{"formula": "α-quartz SiO2", "sg": "P3221", "case": "substitutional Cu on the Si site (Cu_Si), charge 0, spin 3/2, about C2 symmetry, nucleus: Si with 4 O at 1.61 Å, 5.84 Å from the atom with the most spin, mean of 2 alike", "xc": "hybrid DFT (HSE06)", "remark": "the isotropic part lacks core polarization", "eigenvalue of A(²⁹Si) closest to zero [MHz]": -0.31, "intermediate-magnitude principal value of the ²⁹Si hyperfine tensor [MHz]": -0.34, "largest-magnitude principal value of the ²⁹Si hyperfine tensor [MHz]": -0.80}